DFT results

Crystal, Space group, Theory, Shear modulus [GPa], Young's modulus [GPa], Poisson ratio, Density [g/cm³], Hydrostatic bulk modulus [GPa], Universal anisotropy index, lab value
hexagonal columbium, P6₃/mmc, DFT-r2SCAN, 45.5, 126, 0.38, 8.24, 175, 0.12, "Nb (Im-3m): Young's modulus = 103.4 GPa (298 K), density = 8.57 g/cm³ (at STP); Nb (bcc, Im-3m): shear modulus = 37.5 GPa (polycrystal, 298 K), Poisson's ratio = 0.4 (polycrystal, from sound speeds, textured <110> along BD), bulk modulus = 170 GPa"
tetragonal In₈PdY₂, P4/mmm, DFT-r2SCAN, 29.9, 78.0, 0.30, 7.63, 66.7, 0.08, -